We ran HSE06@PBE on Zn3HgTe4 (P63mc) and found that its calculated electronic band gap is 1.58 eV.

We ran DFT-LDA on 8H-ZnS (P63mc) (-0.5% biaxial strain in the (10-10) plane) and found that its calculated electronic band gap is 1.83 eV. Experiment gives unstrained ZnS (8H, P63mc) a band gap of 3.83 eV.